We ran r2SCAN+rVV10 on Tl3Mn2NpSe6 (space group C2/m) and found that its formation enthalpy is -0.90 eV per atom. When NaAg2ThCl8 (space group P2/m) is calculated with r2SCAN+rVV10, the magnetic moment per atom is 0.00 μ_B/atom. When HfZr3C2Sb2 (space group P3m1) is calculated with r²SCAN, the volume per atom is 17.9 Å3/atom. We ran r²SCAN on Ca2Ag4F9 (space group C2/c) and found that its shortest Ag–F distance is 2.21 Å and its shortest Ca–F distance is 2.25 Å. We ran r2SCAN+rVV10 on C8H18MnN16O6 (space group P-1) and found that its effective hole mass along a direction 5 degrees from the crystallographic b axis is 45 m₀. We ran HSE on NdMoO4Br (space group P-1) (remark: 4f levels left out) and found that its computed Eg^dir is 3.41 eV. When ZrPd4Sb (space group Cmmm) is calculated with r²SCAN, the 5p orbital population per Sb atom (occupied states) is 3.4 and the centre of gravity of the occupied Sb 5p states with respect to the Fermi energy is -4.38 eV. When KAgSeCl6 (space group P312) is calculated with r2SCAN+rVV10, the CBM effective mass is 2.60 m₀. When SnTeI6 (space group C2/m) is calculated with r2SCAN+rVV10, the N_5s(EF) of Sn in states/(eV·Sn atom) is 0.052, the N_5p(EF) of Sn in states/(eV·Sn atom) is 0.012, the N_5s(EF) of Te in states/(eV·Te atom) is 0.003, the N_5p(EF) of Te in states/(eV·Te atom) is 0.060 and the N_5p(EF) of I in states/(eV·I atom) is 0.032. When La6GeSb2 (space group Amm2) is calculated with r2SCAN+rVV10, the C11 is 75.9 GPa, the C12 is 35.1 GPa, the C13 is 33.9 GPa, the C22 is 86.3 GPa, the C23 is 39.4 GPa and the C33 is 75.7 GPa. We ran r²SCAN on Ca3Au2Bi (space group P-3m1) and found that its L* is 77, its a* (CIELAB colour) is 6, its b* is 1 and its chroma in the CIE L*a*b* colour space is 6. We ran r²SCAN on lanthanum oxide nitrate (LaO(NO3)) (space group Pmmn) and found that its volumetric mass density is 4.65 g/cc. We ran r2SCAN+U on Sr3Y2BiCu3FeO12 (space group Amm2) and found that its volume per atom is 13.0 Å3/atom. We ran r²SCAN on Th3Ge2 (space group P4/mbm) and found that its density of states at the Fermi level is 0.82 per eV per atom. When KZnMnBr5 (space group C2/c) is calculated with r2SCAN+U+rVV10, the electron effective mass at 2° from c* is 0.36 m₀, the b-axis electron effective mass is 0.39 m₀ and the me* at 2° from a is 0.48 m₀. We ran r²SCAN on 119Sn Mössbauer spectroscopy of SnGeO3 (space group R-3) and found that its Sn isomer shift δ (vs. CaSnO3 or SnO2) is 3.38 mm/s, its Sn quadrupole splitting is 2.08 mm/s, its principal component of the electric field gradient at the tin site is -24.7 ×10²¹ V/m² and its EFG asymmetry (Sn) is 0.29.